Simulation summary

substrate-free HfO2 film with a thickness of 6 cation layers, cut parallel to the (001) plane of the polar Pca21 crystal, polar c axis, OH⁻ groups added to the positive face and H⁺ ions to the negative face, 1 of each per 26 Å² surface cell | r2SCAN+rVV10 (remark: not checked against measurements) | layer-resolved ECoN, cation layer 1 from the positive (P+) polar surface 5.5 | layer-resolved ECoN, cation layer 2 from the positive (P+) polar surface 6.8 | layer-resolved ECoN, cation layer 3 from the positive (P+) polar surface 6.8 | layer-resolved ECoN, cation layer 4 from the positive (P+) polar surface 6.8 | layer-resolved ECoN, cation layer 5 from the positive (P+) polar surface 6.7 | layer-resolved ECoN, cation layer 6 from the positive (P+) polar surface 5.8
substrate-free Hf0.5Zr0.5O2 film with a thickness of 5 cation layers, cut parallel to the (111) plane of the polar Pca21 crystal, polar axis c, Hf and Zr in alternate planes, at -1.5% biaxial strain, with 1 × (OH⁻ added on the positive face and H⁺ added on the negative face) per 44 Å² cell | r2SCAN+rVV10 (remark: not checked against measurements) | layer-resolved ECoN, cation layer 1 from the positive (P+) polar surface 6.1 | layer-resolved ECoN, cation layer 2 from the positive (P+) polar surface 6.8 | layer-resolved ECoN, cation layer 3 from the positive (P+) polar surface 6.8 | layer-resolved ECoN, cation layer 4 from the positive (P+) polar surface 6.8 | layer-resolved ECoN, cation layer 5 from the positive (P+) polar surface 5.9